Formula, System, Method, Remark, Result
"metal-insulator-metal stack (amorphous Al2O3, TiN(001) electrodes, O excess of 5.2 atoms/nm²)", O atom (bonded to 3 Al at 1.77 to 1.92 Å; 2.7 Å from the defect's centre; 3.8 Å into the amorphous Al2O3 from the electrode's outer plane) at H on O's site (1.8 Å into the amorphous Al2O3 from the electrode's outer plane) in a stack, LAK ΔSCF on r2SCAN geometries, "atoms' shifts narrowly missed their lab check; one small model of the interface; the stack has a lower, rebuilt form; the oxide's binding energies are probably too high", "EB(O 1s) relative to EF, calibrated to one measured peak 531.17 eV"
"HfO2(-111) (monoclinic, hydroxylated, 2.3 terminal OH nm⁻² + 2.3 bridging OH nm⁻²)", "surface O atom (bonded to H and Hf, and to Hf of the adsorbate; donating an H bond to I; 0.1 Å above the adsorbate-free surface's top heavy atom) beside reacted HfI4 (split into HfI3 (on Hf and O) and I (on Hf)), at a coverage of 0.76/nm²", PBEsol ΔSCF on r2SCAN+rVV10 geometries, "its lab check passed, but had no case like this; other products may be lower", "O 1s core-level binding energy (CLBE, from the surface's pre-adsorption vacuum level, aligned to one measured peak) 536.54 eV; O 1s CLS relative to the substrate component 1.19 eV"
α-cristobalite SiO2(101) with 4.9 single silanols per nm², "surface O atom (bonded to Si, and to Ru of the adsorbate; accepting an H bond from O; 0.4 Å below the adsorbate-free surface's top heavy atom) beside the adsorbed product of the step O-H* + RuCp2 → O-Ru(C5H5)* + CpH, coverage 0.61 per nm²", HSE06 ΔSCF on r2SCAN+rVV10 geometries, "its lab check passed, but had no case like this; the product may have lower forms", "O 1s core-level binding energy (CLBE, from the surface's pre-adsorption vacuum level, aligned to one measured peak) 535.76 eV; O 1s CLS relative to the substrate component -2.20 eV"
bare RuAl(110), "O atom (bonded to Al and 2 Ru of the surface) of adsorbed atomic O, coverage 1.00 per nm²", PBEsol ΔSCF on r2SCAN+rVV10 geometries, "its lab check passed, but had no case like this", "EB(O 1s) (EF = 0, calibrated to one experimental line) 530.11 eV"
"metal-insulator-metal stack (amorphous HfO2, TaN(001) electrodes, O excess of 4.8 atoms/nm²)", O atom (bonded to 3 Hf at 2.09 to 2.33 Å and 1 Ta at 2.10 Å; 2.0 Å into the amorphous HfO2 from the electrode's outer plane) in a stack, r2SCAN ΔSCF, "atoms' shifts narrowly missed their lab check; one small model of the interface; the stack has a lower, rebuilt form; the oxide's binding energies are probably too high", "EB(O 1s) relative to EF, calibrated to one measured peak 531.07 eV"
bare amorphous Al2O3, "O atom (bonded to 2 H, and to Al of the surface; donating an H bond to O) of intact adsorbed H2O, coverage 0.90 per nm²", r2SCAN ΔSCF on r2SCAN+rVV10 geometries, "one small patch, and a learned potential made the glass; at best metastable, as a reacted form is lower", "O 1s core-level binding energy (CLBE, from the surface's pre-adsorption vacuum level, aligned to one measured peak) 540.05 eV; O 1s CLS relative to the substrate component 3.17 eV; initial-state contribution to the O 1s core-level shift relative to the substrate peak 1.97 eV; final-state (screening) contribution to the O 1s binding energy shift from the substrate line 1.20 eV"
bare anatase TiO2(101), "surface O atom (bonded to 3 Ti, and to Hf of the adsorbate; 0.5 Å below the adsorbate-free surface's top heavy atom) beside the adsorbed product of the step Hf(NMe2)4 → Hf(NMe2)3* + NMe2*, coverage 0.86 per nm²", PBEsol ΔSCF on r2SCAN+rVV10 geometries, "its lab check passed, but had no case like this; the product may have lower forms", "O 1s core-level binding energy (CLBE, from the surface's pre-adsorption vacuum level, aligned to one measured peak) 536.11 eV; O 1s CLS relative to the substrate component 0.44 eV"
bare Pt(111), "O atom (in C9H9O3Ru; bonded to C; O-C 1.17 Å; one of 2 alike) of the adsorbed product of the step Ru(dmbd)(CO)3 → C9H9O3Ru* + H* (Ru(dmbd)(CO)3 dissociates at a C-H bond of one of the diene's methyls; dmbd = 2,3-dimethylbutadiene), coverage 0.94 per nm²", PBEsol ΔSCF on r2SCAN+rVV10 geometries, "its lab check passed, but had no case like this; the program warned about the relaxation's electronic state; the product may have lower forms", "EB(O 1s) (EF = 0, calibrated to one experimental line) 531.21 eV"
adsorbate-free Si(100) with buckled Si-Si dimers in a p(2×2) arrangement, "O atom (bonded to H and C) of intact adsorbed acetic acid, at a coverage of 0.85/nm²", r2SCAN ΔSCF on r2SCAN+rVV10 geometries, -, "O 1s core-level binding energy (CLBE, from the surface's pre-adsorption vacuum level, aligned to one measured peak) 537.20 eV"
bare Ru(0001) slab, "O atom (in C8H8O2Ru; bonded to C, and to Ru of the surface; one of 2 alike) of reacted tricarbonyl(1,3-cyclohexadiene)ruthenium (split into C8H8O2Ru (on Ru) and CO (on Ru)), at a coverage of 0.99/nm²", r2SCAN ΔSCF on r2SCAN+rVV10 geometries, "its lab check passed, but had no case like this; other products may be lower", "EB(O 1s) (EF = 0, calibrated to one experimental line) 530.70 eV"
bare W(110), "O atom (bonded to H and C, and to W of the surface) of intact adsorbed HCOOH, coverage 0.88 per nm²", PBEsol ΔSCF on r2SCAN+rVV10 geometries, "its lab check passed, but had no case like this", "EB(O 1s) (EF = 0, calibrated to one experimental line) 533.46 eV"
m-HfO2(010) with TiN(001) top and bottom electrodes and 7.5 additional O atoms per nm², O atom (bonded to 3 Hf at 2.00 to 2.12 Å; 4.4 Å into the monoclinic HfO2(010) from the electrode's outer plane) in a stack, PBEsol ΔSCF on r2SCAN geometries, atoms' shifts narrowly missed their lab check; one small model of the interface; the oxide's binding energies are probably too high, "EB(O 1s) relative to EF, calibrated to one measured peak 530.42 eV"
hydroxylated (-111) surface of monoclinic ZrO2 with 4.5 bridging OH groups per nm², "surface O atom (bonded to 3 Zr, and to Si of the adsorbate; 0.7 Å below the adsorbate-free surface's top heavy atom) beside reacted Si(nPr)Cl3 (split into C3H7Cl2Si (on O and Zr) and Cl (on Zr)), at a coverage of 0.75/nm²", r2SCAN ΔSCF on r2SCAN+rVV10 geometries, "its lab check passed, but had no case like this; other products may be lower", "O 1s core-level binding energy (CLBE, from the surface's pre-adsorption vacuum level, aligned to one measured peak) 535.59 eV; O 1s CLS relative to the substrate component 0.93 eV; initial-state contribution to the O 1s core-level shift relative to the substrate peak 0.59 eV; final-state (screening) contribution to the O 1s binding energy shift from the substrate line 0.34 eV"
half-monolayer (2×1) phase of O in triply coordinated sites on Mo(110), "surface O atom (bonded to 3 Mo, and to Al of the adsorbate; 0.2 Å above the adsorbate-free surface's top heavy atom; one of 2 alike) beside reacted AlCl3 (split into AlCl2 (on O) and Cl (on Mo)), at a coverage of 0.89/nm²", PBEsol ΔSCF on r2SCAN+rVV10 geometries, "its lab check passed, but had no case like this; other products may be lower", "EB(O 1s) (EF = 0, calibrated to one experimental line) 531.18 eV"
amorphous InGaZnO4 surface with OH at an areal density of 6.9 nm⁻², "surface O atom (bonded to 2 Ga and Zn, and to In of the adsorbate; 0.5 Å below the adsorbate-free surface's top heavy atom) beside the adsorbed product of the step O-H* + In(acac)3 → O-In(acac)2* + Hacac, at a coverage of 0.86/nm²", r2SCAN ΔSCF on r2SCAN+rVV10 geometries, "its lab check passed, but had no case like this; one small patch, and a learned potential made the glass; the surface is metastable, as it has a lower form; the product may have lower forms", "O 1s core-level binding energy (CLBE, from the surface's pre-adsorption vacuum level, aligned to one measured peak) 535.43 eV; O 1s CLS relative to the substrate component 0.89 eV; initial-state contribution to the O 1s core-level shift relative to the substrate peak 0.56 eV; final-state (screening) contribution to the O 1s binding energy shift from the substrate line 0.33 eV"
clean TiN(100), "O atom (bonded to C and Hf, and to Ti of the surface; one of 4 alike) of intact adsorbed Hf(OMe)4, at a coverage of 0.86/nm²", r2SCAN ΔSCF on r2SCAN+rVV10 geometries, "its lab check passed, but had no case like this; the hole is probably overscreened in this small cell", "EB(O 1s) (EF = 0, calibrated to one experimental line) 532.53 eV"